crystal & case & theory & remark & result \\
\hline
amorphous SiO$_2$ surface at a coverage of 4.1 Si-CH$_3$ groups per nm² & C atom (in a molecule with no bond to the surface; bonded to H, 2 C and Zr; one of 5 alike) of intact adsorbed ZrCp(NMe2)3, coverage 0.69 per nm² & PBEsol ΔSCF on r²SCAN+rVV10 geometries & its lab check passed, but had no case like this; one small patch, and a learned potential made the glass & C 1s BE (vs. E$_{vac}$ of the adsorbate-free surface, one-point calibration to experiment) 289.03 eV \\
Ru(0001) (clean surface) & C atom (in CH3; bonded to 3 H, and to 3 Ru of the surface) of reacted HfCp2Me2 (split into C11H13Hf (on Ru) and CH3 (on Ru)), coverage 0.99 per nm² & PBEsol ΔSCF on r²SCAN+rVV10 geometries & its lab check passed, but had no case like this; other products may be lower & C 1s BE (vs. E$_F$, one-point calibration to experiment) 284.37 eV \\